First-principles data

Task: estimate the r²SCAN+rVV10 result for the band of the O-H stretch of OH bonded to Si (2 modes per cell) at the reacting site after the step O-H* + O-HfBr3* → (O)2HfBr2* + HBr (earlier: HfBr4 binds at O-H and loses Br as HBr) on amorphous SiO₂ with 4.1 OH/nm² (cell area 1.5 nm²) (remark: such values missed their lab check in r2SCAN+rVV10; one small patch, and a learned potential made the glass; the product may have lower forms).
Answer: minimum harmonic wavenumber among the band's modes 3822 cm-1 and harmonic vibrational frequency of the band's highest mode 3835 cm-1